First-principles data

low-cristobalite SiO2(101) (single-silanol coverage: 4.9 nm⁻²), band of the antisymmetric Si-O stretch of O bonded to two Si (one mode per cell) at the reacting site after the step O-H* + SiMe2(NMe2)2 → O-SiMe(NMe2)2* + CH4, supercell cross-section 1.6 nm² by GGA-PBEsol (remark: not checked against measurements; the product may have lower forms; rough, from few k-points) => infrared intensity (per cell, summed over both in-plane directions) 140 km/mol